DFT results

| Compound | Symmetry | Functional | Calculated energy gap [eV] |
|---|---|---|---|
| AlLiScZn | F-43m | HSE06 | 0.00 |